| crystal | space group | case | functional | remark | workfunction [eV] |
|---|---|---|---|---|---|
| Mo-Ru-Ni compound MoRu₂Ni₂ | No. 107 | (110)-oriented surface, 5.5 Å film | r²SCAN | - | 4.72 |
| Nb-Mo-Zn compound Nb₂MoZn | No. 123 | (110)-oriented surface, 9.2 Å film | optB86b-vdW | - | 4.83 |
| YScIrZn | F-43m | (110) surface, 9.5 Å film | vdW-DF3-opt1 | - | 3.53 |
| MgInSnBi | P4mm | (110) surface, 9.7 Å film | LDA | doubtful: the cells may differ in a second way, such as a distortion that only some of them made, so their differences needn't come from the stated change | 4.35 |
| BaGaSbF | P4/nmm | (100) surface, 7.2 Å film | HSE06 | doubtful | 3.02 |
| Nb₄VC₅ (niobium vanadium carbide) | - | slab cut parallel to the (110) plane, about 9 Å thick ({321} on the underlying cubic axes), with Mo for the outermost Nb | r²SCAN | - | 3.93 |
| Cr₂As (chromium arsenide) | No. 129 | (100)-oriented surface, 8.7 Å film | LDA | doubtful | 4.61 |
| PdZrAs₂ (palladium zirconium arsenide) | - | slab cut parallel to the (100) plane, about 8 Å thick (on the ordered crystal's own axes) | HSE06 | - | 4.60 |
| Ti-Co-Cu compound Ti₆CoCu₅ | No. 12 | (001)-oriented surface, 6.3 Å film | PBEsol | - | 4.12 |
| Rh-Al compound RhAl₃ | No. 194 | (0001)-oriented surface, 3.9 Å film | r²SCAN+rVV10 | - | 3.45 |
| W-Pt-Cu compound WPt₅Cu₄ | No. 123 | (110)-oriented surface, 3.9 Å film | HISS | - | 5.08 |
| Ca-Au-Al compound CaAu₂Al | No. 62 | (100)-oriented surface, 11.2 Å film | r²SCAN+SOC | - | 4.29 |